{"formula": "TaWMo2Si8", "sg": "I-4m2, #119", "xc": "DFT-PBE", "D(E) averaged from about 0.4 eV below to about 0.4 eV above EF [states/eV per atom]": 0.245}
{"formula": "Ag5CuSn2", "sg": "P21/m, #11", "case": "+2.4% strain along [001], no Poisson relaxation", "xc": "DFT-PBE", "D(E) averaged from about 0.4 eV below to about 0.4 eV above EF [states/eV per atom]": 0.260}
{"formula": "Pt4GeSi3", "sg": "Pmc21, #26", "xc": "DFT-r2SCAN", "remark": "doubtful: the average over energy may be far from the value at the Fermi level itself, and can even change the other way", "D(E) averaged from about 0.4 eV below to about 0.4 eV above EF [states/eV per atom]": 0.237}
{"formula": "In3Ga3N4As2", "sg": "P3m1", "case": "+0.75% uniaxial strain along [0001]", "xc": "DFT-PBEsol", "D(E) averaged from about 0.4 eV below to about 0.4 eV above EF [states/eV per atom]": 0.172, "strain energy [meV atom⁻¹]": 0.459, "longitudinal stress in uniaxial tension (+) or compression (−) [GPa]": 1.153}
{"formula": "MnZn4", "sg": "Im-3m, #229", "xc": "DFT-PBEsol", "remark": "not the ground state; doubtful", "D(E) averaged from about 0.4 eV below to about 0.4 eV above EF [states/eV per atom]": 0.757, "near-EF spin polarization [%]": -14.63}
{"formula": "NbW3S8", "sg": "Pmm2, #25", "case": "(010) in-plane biaxial strain of +3.6%, no out-of-plane cell relaxation", "xc": "PBE+D3(BJ)", "D(E) averaged from about 0.4 eV below to about 0.4 eV above EF [states/eV per atom]": 0.219, "strain energy [meV atom⁻¹]": 38.03, "average in-plane stress (tensile positive) [GPa]": 8.935}
{"formula": "MnFe2", "sg": "C2/m", "case": "+2.4% uniaxial strain along [001]", "xc": "DFT (LDA)", "D(E) averaged from about 0.4 eV below to about 0.4 eV above EF [states/eV per atom]": 1.103, "largest on-site spin moment [μB]": 1.919}
{"formula": "NbMoPt4Si6", "sg": "Pm, #6", "case": "uniaxial strain ε = -1.5% along [010]", "xc": "LAK", "D(E) averaged from about 0.4 eV below to about 0.4 eV above EF [states/eV per atom]": 0.222, "strain energy [meV atom⁻¹]": 2.260, "longitudinal stress in uniaxial tension (+) or compression (−) [GPa]": -3.058}
{"formula": "WMo3STe7", "sg": "Pm", "case": "+2.25% shear strain between [010] and [001]", "xc": "rev-vdW-DF2", "D(E) averaged from about 0.4 eV below to about 0.4 eV above EF [states/eV per atom]": 0.346, "strain energy [meV atom⁻¹]": 0.959, "tangential stress [GPa]": 0.551}
{"formula": "Hg2Mn2N", "sg": "Cmmm, #65", "xc": "TPSS", "D(E) averaged from about 0.4 eV below to about 0.4 eV above EF [states/eV per atom]": 0.585, "largest on-site spin moment [μB]": 4.009}
{"formula": "TiTa2NbO8", "sg": "Immm, #71", "case": "+3% strain along [100], no Poisson relaxation", "xc": "DFT-r2SCAN", "D(E) averaged from about 0.4 eV below to about 0.4 eV above EF [states/eV per atom]": 0.595, "strain energy [meV atom⁻¹]": 9.920, "longitudinal stress in uniaxial tension (+) or compression (−) [GPa]": 9.236}
{"formula": "InAuO", "sg": "Pma2, #28", "xc": "PBE+U", "D(E) averaged from about 0.4 eV below to about 0.4 eV above EF [states/eV per atom]": 0.174}